At the MACE-MPA-0 (machine-learned potential) level, Hf3Nb2Al3 in P63/mcm shows a formation enthalpy of -0.4 eV/atom. At the PBEsol level, Sc3AlN4 in R-3m shows a formation enthalpy of -1.8 eV/atom. According to PET-OMat-S (machine-learned potential), RuNiCo2 in P4/mmm has a formation enthalpy of 0.2 eV/atom. According to optB88-vdW, HfSiC2 in P3m1 (remark: doubtful: it includes the strain energy of another functional's geometry) has a formation enthalpy of -0.2 eV/atom. According to SevenNet-l3i5 (machine-learned potential), clinocervantite (SbO2) has a formation enthalpy of -1.4 eV/atom. As measured, Sb2O4 (orthorhombic, Pna21) has a formation enthalpy of -214 kcal/mol (298 K). At the WC level, SnSi4C3Ge2 in R3m shows a formation enthalpy of 0.4 eV/atom. According to LDA, InGe2BiSe5 in P3m1 (remark: doubtful: it includes the strain energy of another functional's geometry) has a formation enthalpy of -0.3 eV/atom. At the PBE level, Zr2N2O in I4/mmm shows a formation enthalpy of -2.1 eV/atom. At the PET-OMAD-S (machine-learned potential) level, NbWV2Ge8 in Pmmm shows a formation enthalpy of -0.2 eV/atom. According to PBE, AuAgHg6 in R-3m has a formation enthalpy of 0.1 eV/atom. At the MACE-MPA-0 (machine-learned potential) level, Zr3Ta2Si3 in P63/mcm shows a formation enthalpy of -0.8 eV/atom. At the PBE level, ordered Mg0.5Zn0.5HfO3 in R3 (remark: doubtful: it includes the strain energy of another functional's geometry) shows a formation enthalpy of -2.8 eV/atom. According to r²SCAN, NiCuZn2 in Pmmm has a formation enthalpy of -0.2 eV/atom. According to LDA, Al3As2Sb in P3m1 (remark: doubtful: it includes the strain energy of another functional's geometry) has a formation enthalpy of -0.4 eV/atom. At the r2SCAN+rVV10 level, LaScO3 in P3m1 (remark: doubtful: it includes the strain energy of another functional's geometry) shows a formation enthalpy of -3.7 eV/atom. At the PBE+D3(BJ) level, LiOH in R3m shows a formation enthalpy of -1.6 eV/atom. Measurements on LiOH (P4/nmm) find a formation enthalpy of -484.93 kJ/mol, or -1.6753 eV/atom (298.15 K).